DFT results

[LAK on r2SCAN+rVV10 geometries] HfS2 (P-3m1) with P on 2.08% of the S sites (6.2×10²⁰ cm⁻³), layered bulk, neutral dopants in a periodic supercell, undoped r2SCAN+rVV10 lattice parameters, without SOC (remark: not checked against measurements; the valence band edge is ill-defined): calculated mean energy of the minority-spin P p level in the gap above the valence band edge = 0.66 eV, calculated minority-spin P p gap-level bottom above the VBM = 0.60 eV, calculated top of the minority-spin P p level in the gap above the valence band edge = 0.70 eV, fractional occupation of the minority-spin P p level within the gap = 0.0 %, minority-spin P p gap-level weight on P = 35 %